Calculations on an O atom (bonded to 1 In, 1 Ga and 2 Zn; to 1 In, 1 Ga and 1 Zn without the defect; 3.92 Å from the defect) at an O vacancy (charge 0; the missing O was bonded to 3 In and 1 Ga; nearest metals In at 2.2 Å, Ga at 2.2 Å, In at 2.4 Å, In at 2.8 Å and In at 3.0 Å) in low-density a-InGaZnO4 (ρ = 5.53 g/cm³) with DFT-r2SCAN (remark: not checked against measurements; a learned potential made the glass; with the core hole its sign may differ) yield an initial-state O 1s binding-energy shift (relative to its element's mean in the defect-free film) of -0.53 eV and an initial-state O 1s binding-energy shift (relative to the same atom without the defect) of -0.40 eV.
Calculations on an O atom (bonded to 3 In and 1 Zn; 3.50 Å from the defect) at an O vacancy (charge 0; the missing O was bonded to 3 In and 1 Zn; nearest metals Zn at 1.8 Å, In at 2.0 Å, In at 2.5 Å, In at 2.7 Å and Zn at 2.8 Å) in amorphous In-Zn-O with In:Zn = 1:1 with DFT-r2SCAN (remark: not checked against measurements; a learned potential made the glass; with the core hole its sign may differ) yield an initial-state O 1s binding-energy shift (relative to its element's mean in the defect-free film) of -0.29 eV and an initial-state O 1s binding-energy shift (relative to the same atom without the defect) of -0.13 eV.
Calculations on an O atom (bonded to 2 In and 2 Zn; 3.91 Å from the defect) at interstitial H (charge -1; as a hydroxyl; nearest metals Zn at 2.4 Å, Zn at 2.5 Å, Zn at 2.6 Å, Zn at 2.6 Å and Zn at 2.7 Å) in amorphous In-Zn-O with In:Zn = 1:3 with DFT-r2SCAN (remark: not checked against measurements; a learned potential made the glass; it may ionize in a larger cell; metals trap two of the electrons, and in HSE06 such forms are almost never as stable as charge +1; without the cell's charged background, about 0.2 eV higher per unit of positive charge; with the core hole its sign may differ) yield an initial-state O 1s binding-energy shift (relative to its element's mean in the defect-free film) of 0.12 eV and an initial-state O 1s binding-energy shift (relative to the same atom without the defect) of 0.13 eV.
Calculations on an O atom (bonded to 4 In; 3.25 Å from the defect) at interstitial H (charge -1; as a hydroxyl; nearest metals Ga at 2.3 Å, In at 2.7 Å, Ga at 2.9 Å, In at 2.9 Å and Ga at 2.9 Å) in a-InGaZnO (In:Ga:Zn = 2:2:1) with DFT-r2SCAN (remark: not checked against measurements; a learned potential made the glass; metals trap two of the electrons, and in HSE06 such forms are almost never as stable as charge +1; without the cell's charged background, about 0.2 eV higher per unit of positive charge; with the core hole its sign may differ) yield an initial-state O 1s binding-energy shift (relative to its element's mean in the defect-free film) of 0.13 eV and an initial-state O 1s binding-energy shift (relative to the same atom without the defect) of 0.20 eV.
With DFT-r2SCAN, we obtain for an O atom (bonded to 4 In; 3.81 Å from the defect) at an O vacancy (charge +2; the missing O was bonded to 2 In, 1 Ga and 1 Zn; nearest metals Zn at 2.1 Å, In at 2.4 Å, Ga at 2.5 Å, In at 2.7 Å and Zn at 3.3 Å) in amorphous In-Ga-Zn oxide (In:Ga:Zn = 3:1:1) (remark: not checked against measurements; a learned potential made the glass; includes a lasting rearrangement of the glass; without the cell's charged background, about 0.2 eV higher per unit of positive charge; with the core hole its sign may differ) an initial-state O 1s binding-energy shift (relative to its element's mean in the defect-free film) of 0.32 eV and an initial-state O 1s binding-energy shift (relative to the same atom without the defect) of 0.07 eV.
With DFT-r2SCAN, we obtain for an O atom (neighbours In at 2.10 Å (which has 5 O), In at 2.20 Å (6 O), In at 2.24 Å (6 O), In at 2.25 Å (6 O); 2.66 Å from the defect) at interstitial H (charge -1; as H on metal; nearest metals Zn at 1.7 Å, In at 2.3 Å, In at 2.4 Å, In at 2.5 Å and In at 3.0 Å) in a-InGaZnO (In:Ga:Zn = 4:1:1) (remark: not checked against measurements; a learned potential made the glass; usually not the lowest form at this charge; includes a lasting rearrangement of the glass; without the cell's charged background, about 0.2 eV higher per unit of positive charge; with the core hole its sign may differ) an initial-state O 1s binding-energy shift (relative to its element's mean in the defect-free film) of 0.29 eV and an initial-state O 1s binding-energy shift (relative to the same atom without the defect) of 0.88 eV.
With DFT-r2SCAN, we obtain for an O atom (of a hydroxyl; neighbours Ga at 1.96 Å (which has 4 O), Zn at 1.99 Å (4 O), Zn at 2.14 Å (4 O); H at 1.017 Å; 1.02 Å from the defect) at interstitial H (charge -1; as a hydroxyl; nearest metals Ga at 2.4 Å, Zn at 2.5 Å, Zn at 2.5 Å, Zn at 2.7 Å and Ga at 2.7 Å) in amorphous In-Ga-Zn oxide (In:Ga:Zn = 1:3:2) (remark: not checked against measurements; a learned potential made the glass; metals trap two of the electrons, and in HSE06 such forms are almost never as stable as charge +1; includes a lasting rearrangement of the glass; without the cell's charged background, about 0.2 eV higher per unit of positive charge; with the core hole its sign may differ) an initial-state O 1s binding-energy shift (relative to its element's mean in the defect-free film) of 1.23 eV and an initial-state O 1s binding-energy shift (relative to the same atom without the defect) of 1.73 eV.
With DFT-r2SCAN, we obtain for an O atom (bonded to 1 In, 1 Ga and 1 Zn; to 2 In, 1 Ga and 1 Zn without the defect; 2.18 Å from the defect) at interstitial H (charge -1; as a hydroxyl; nearest metals Zn at 2.4 Å, In at 2.6 Å, In at 2.8 Å, In at 2.9 Å and In at 3.1 Å) in a-InGaZnO (In:Ga:Zn = 5:1:6) (remark: not checked against measurements; a learned potential made the glass; metals trap two of the electrons, and in HSE06 such forms are almost never as stable as charge +1; includes a lasting rearrangement of the glass; without the cell's charged background, about 0.2 eV higher per unit of positive charge; with the core hole its sign may differ) an initial-state O 1s binding-energy shift (relative to its element's mean in the defect-free film) of 0.20 eV and an initial-state O 1s binding-energy shift (relative to the same atom without the defect) of -0.44 eV.